## Al(C2H5)2Cp adsorbed on Al/Ru-terminated RuAl(110)
detailed balance with unit sticking on rev-vdW-DF2 results
remark: this method missed its lab check on binding energies; an adsorbate's ring lies on the surface, and has nearly left its metal
log10 of the desorption rate constant in s⁻¹ at 200 °C: -13.8
log10 of the desorption rate constant in s⁻¹ at 300 °C: -7.7
log10 of the desorption rate constant in s⁻¹ at 400 °C: -3.4

## Al(N(CH3)2)F2 adsorbed at the (10-11) face of Ni2Al3 with Al termination
detailed balance with unit sticking on r2SCAN+rVV10//rev-vdW-DF2 results
remark: the same calculation in rev-vdW-DF2 missed its lab check on binding energies
log10 of the desorption rate constant in s⁻¹ at 200 °C: -14.3
log10 of the desorption rate constant in s⁻¹ at 300 °C: -8.6
log10 of the desorption rate constant in s⁻¹ at 400 °C: -4.7

## CH3CCH_ads on iridium (100)
detailed balance with unit sticking on RPBE//rev-vdW-DF2 results
remark: the same calculation in rev-vdW-DF2 missed its lab check on binding energies
log10 of the desorption rate constant in s⁻¹ at 200 °C: -10.8
log10 of the desorption rate constant in s⁻¹ at 300 °C: -5.8
log10 of the desorption rate constant in s⁻¹ at 400 °C: -2.4

## C2H2 adsorbed on the Al/Cu-terminated (101) surface of θ-CuAl2
detailed balance with unit sticking on rev-vdW-DF2 results
remark: this method missed its lab check on binding energies
log10 of the desorption rate constant in s⁻¹ at 200 °C: -3.8
log10 of the desorption rate constant in s⁻¹ at 300 °C: -0.2
log10 of the desorption rate constant in s⁻¹ at 400 °C: 2.3

## Pt(111) slab with adsorbed atomic F
detailed balance with unit sticking on r2SCAN+rVV10//rev-vdW-DF2 results
remark: the same calculation in rev-vdW-DF2 missed its lab check on binding energies
log10 of the desorption rate constant in s⁻¹ at 200 °C: -17.4
log10 of the desorption rate constant in s⁻¹ at 300 °C: -11.9
log10 of the desorption rate constant in s⁻¹ at 400 °C: -8.1